GeNb3C3Sn [Pmm2], +1.5% biaxial strain in the (001) plane; DFT (LDA); calculated E_gap: 0.00 eV
CaFe2Si2 [I4/mmm]; PET-OMat-S (machine-learned potential) (remark: doubtful: it relaxed to a cell whose proportions differ from the given one's by over 8%); lowest zone-center optical phonon frequency (negative if imaginary): 189.7 cm-1
ordered LiMg0.5Zn0.5N [R3m]; BEEF-vdW; average volume per atom: 10.3 Å³/atom
AuPbAs [P3m1]; PET-OMAD-S (machine-learned potential) (remark: without LO-TO splitting); highest-frequency Γ mode without LO–TO splitting: 160 cm-1
barium iron tantalate [Fm-3m]; HISS (remark: not the ground state); average volume per atom: 13.1 Å³/atom
LaCoAl5 [P4/mmm], at 3 GPa; DFT (r2SCAN); lowest zone-center optical phonon frequency (negative if imaginary): 147.7 cm-1
Ga4In2As5Sb [P3m1]; DFT (r2SCAN); lowest zone-center optical phonon frequency (negative if imaginary): 26.55 cm-1
hafnium orthosilicate [I4_1/amd]; DFT (LDA); calculated E_gap: 5.49 eV [experiment: HfSiO4 (amorphous): band gap 6.0 eV]
L12 Fe3Ga, -1% biaxial strain in the (001) plane; DFT (r2SCAN); lowest zone-center optical phonon frequency (negative if imaginary): 198.8 cm-1
Ga5P2As2Sb [R3m], +0.5% biaxial strain in the (10-10) plane; hybrid DFT (HSE06); calculated E_gap: 0.42 eV
Sr2RuAlO6 [Fm-3m], +0.5% biaxial strain in the (001) plane; MACE-MPA-0 (machine-learned potential) (remark: not the ground state); E_strained − E_unstrained: 0.473 meV atom⁻¹; ⟨σ∥⟩ (tension positive): 1.270 GPa
Ba2AlTaO6 [Fm-3m]; SevenNet-0 (machine-learned potential); bulk modulus K: 155 GPa
ordered SnGe1.5Si0.5N4 [R3m]; PET-OMat-S (machine-learned potential) (remark: without LO-TO splitting); highest-frequency Γ mode without LO–TO splitting: 843 cm-1
ZrSn2Ga [I4/mmm]; DFT-PBEsol; calculated E_gap: 0.00 eV
Ni6SnSb [P-6m2]; vdW-DF2; density of states N(E) averaged over approximately EF ± 0.2 eV: 0.835 states/eV per atom; G_Hill: 39.45 GPa; Young's modulus (Voigt–Reuss–Hill average): 106.6 GPa; elastic tensor component C11: 176.5 GPa; elastic tensor component C12: 86.51 GPa; elastic tensor component C13: 90.02 GPa
RuRh2Zn [Cmmm]; SCAN+rVV10; density of states N(E) averaged over approximately EF ± 0.2 eV: 0.967 states/eV per atom; average electron speed at the Fermi level: 3.951 10⁵ m/s
Ba2CrSbSO5 [I4mm]; SevenNet-0 (machine-learned potential); lowest zone-center optical phonon frequency (negative if imaginary): 43.15 cm-1
ordered Sn0.9Si0.1 [R3m], +2% biaxial strain in the (0001) plane; DFT-PBEsol; density of states N(E) averaged over approximately EF ± 0.2 eV: 0.086 states/eV per atom; E_strained − E_unstrained: 7.496 meV atom⁻¹; ⟨σ∥⟩ (tension positive): 1.719 GPa
TiPdGe [P-62m]; SOGGA; density of states N(E) averaged over approximately EF ± 0.2 eV: 0.542 states/eV per atom
Ti2WNi [Immm]; SevenNet-l3i5 (machine-learned potential); average volume per atom: 15.0 Å³/atom
Ba2NiGe [Cm]; hybrid DFT (HSE06); average volume per atom: 36.9 Å³/atom
Zr2Ir3In2 [R-3m]; DFT (r2SCAN); density of states N(E) averaged over approximately EF ± 0.2 eV: 0.285 states/eV per atom
BeZn2CdSe4 [P-42m], on the lattice of BeZn2CdS4; GW (G₀W₀@PBE); calculated E_gap: 3.08 eV
SrMg2As2 [P-3m1], +1.5% uniaxial strain along [0001]; PET-OMAD-S (machine-learned potential); average lattice thermal conductivity at 300 K: 5.972 W/(m·K); lattice thermal conductivity perpendicular to the c axis at 300 K: 6.009 W/(m·K); c-axis κ_lat at 300 K: 5.899 W/(m·K); average κL at 300 K (isotopically pure): 6.032 W/(m·K)
SrMgCdAs2O8 [R3]; SevenNet-l3i5 (machine-learned potential) (remark: doubtful: the cell and its end members may not have kept one structure); E_mix (ref. SrMg2As2O8 and SrCd2As2O8, both R-3): 16.21 meV atom⁻¹
ordered PbCdS1.5Se0.5 [R-3m], +3.6% shear strain between [1-100] and [0001]; PET-MAD-S 1.6 (machine-learned potential) (remark: without LO-TO splitting); highest-frequency Γ mode without LO–TO splitting: 258 cm-1
SrSnZnSb2 [Cmc2_1]; hybrid DFT (HSE06); calculated E_gap: 0.00 eV
HgZn2S2Te [P3m1]; r²SCAN+D3(BJ)+SOC; average volume per atom: 23.9 Å³/atom
InGaAl4N5As [Cm]; DFT (r2SCAN); average volume per atom: 12.9 Å³/atom
HfCo2Ga [Fm-3m]; HISS; calculated E_gap: 0.00 eV
Ta2Pd [I4/mmm]; DFT-PBEsol (remark: without LO-TO splitting); highest-frequency Γ mode without LO–TO splitting: 174 cm-1
Cd3TeS2 [C2]; DFT-PBEsol; heat of formation: -0.44 eV atom⁻¹